Calculated properties

TiNbNi6 (P-6m2) was studied in r²SCAN, where its CIELAB lightness L* equals 84, its a* (CIELAB colour) equals -1, its b* equals 0.00 and its metric chroma C*ab equals 1.
Na₄PoS (I4₁/amd) was studied in HSE06, where its calculated lowest direct bandgap equals 2.35 eV, its calculated Eg (with SOC) equals 1.86 eV and its calculated minimum vertical band gap in the presence of SOC equals 1.86 eV.
Within r²SCAN, Ga₄Se₃ (Pnnm) is found to have a calculated VBM–CBM gap of 0.9 eV.
Within r²SCAN+rVV10, AgHgNpCl6 (P312) is found to have a size of the spin moment per neptunium atom with spin-orbit interaction included of 3.40 μ_B and a total spin magnetic moment with spin-orbit coupling of 3.84 μB per formula unit.
MnTeO₄ (P2₁/c) was studied in r²SCAN+U, where its calculated lowest direct bandgap equals 0.72 eV and its calculated Eg (with SOC) equals 0.73 eV.
Within r²SCAN, Mo₄ThK₄O₁₆ (I4₁/a) is found to have an average QTAIM atomic volume of K of 19.6 Å³, an average QTAIM atomic volume of Th of 17.2 Å³, an average QTAIM atomic volume of Mo of 10.8 Å³ and an average QTAIM atomic volume of O of 17.5 Å³.
Within r²SCAN+rVV10 shifted to the HSE06 gap, PaICl₆ (P1̄) is found to have a direct optical absorption onset E_onset at 1 μm⁻¹ of 3.04 eV, a calculated offset of the absorption onset above the band gap of 0.22 eV, a direct optical absorption onset E_onset at 10 μm⁻¹ of 3.29 eV, a direct absorption coefficient at 589 nm of 0.00 per μm and an ideal solar cell efficiency for a 0.5 μm thick absorber with direct absorption only of 4.1 %.
Within r²SCAN, Sn₄Pt₂Y₃ (C2/m) is found to have a Bader partial charge averaged over Y sites of 1.73 e, a Bader partial charge averaged over Pt sites of -1.67 e and a Bader partial charge averaged over Sn sites of -0.46 e.